* NH₂ adsorbate on a clean GaP(110) substrate, coverage 0.80 × 10¹⁴ cm⁻², molecular state: r²SCAN+rVV10 d_min(N_ads-Ga_surf) 1.84 Å, largest change in N-H bond length on adsorption -0.016 Å